Simulation summary

Q: What does r2SCAN give for AuIn2Y (I4/mmm, no. 139)?
A: The CIELAB lightness L* is 87, the redness (a*) is 1, the yellowness (b*) is 5 and the CIELAB chroma C* is 5.

Q: What does r2SCAN give for AgMn(SeO4)2 (P-1)?
A: The max. atomic-sphere spin moment ms is 3.29 μ_B.

Task: estimate the r²SCAN+U result for MgMnP2O7 (C2).
Answer: compression modulus 126 GPa

Q: What does r2SCAN give for Al2RhSc3 (P4/mmm, no. 123)?
A: The formation energy from the elements is -0.7 eV atom⁻¹.

Q: What does r²SCAN+U give for KO14P4V2 (P-1, no. 2)?
A: The electric field gradient Vzz at K is -2.12 ×10²¹ V/m², the electric field gradient asymmetry η at the potassium nucleus is 0.67, the abs(CQ) for K is 3.08 MHz, the max. NQR freq. (K) is 1.65 MHz, the electric field gradient Vzz at V is -6.62 ×10²¹ V/m² and the electric field gradient asymmetry η at the vanadium nucleus is 0.80.

Task: estimate the r2SCAN result for Cs3F6Tb (Fm-3m, no. 225).
Answer: conduction-band effective mass 0.49 m_0

Q: What does r2SCAN give for Na2MgB4N4H20 (I41/a)?
A: The C16 is -0.7 GPa.

Q: What does r2SCAN give for AlNiRuZr (F-43m, no. 216)?
A: The real permittivity ε′ at 633 nm is 6.7 and the imaginary part of the dielectric constant at a wavelength of 633 nm is 15.

Task: estimate the r2SCAN result for IrNi3Sb4Sr2 (P-4m2, no. 115).
Answer: computed SOC-corrected band gap 0.00 eV

Task: estimate the r²SCAN+rVV10 result for AcRb2SmTe4 (P2/m, no. 10).
Answer: formation energy from the elements -1.7 eV atom⁻¹

Task: estimate the r2SCAN result for Al12FeMg16 (R3m, no. 160).
Answer: distance between the nearest magnesium and iron atoms 2.61 angstrom, smallest aluminum–aluminum separation d_min 2.62 angstrom, distance between the nearest magnesium and aluminum atoms 2.86 angstrom and smallest magnesium–magnesium separation d_min 2.97 angstrom

Q: What does r2SCAN give for B2Cu2O6Zn (P21/c, no. 14)?
A: The energy above the hull (EAH) is 56 meV atom⁻¹, the atomization energy per atom is 5.25 eV atom⁻¹ and the mass per unit volume is 4.61 g cm⁻³.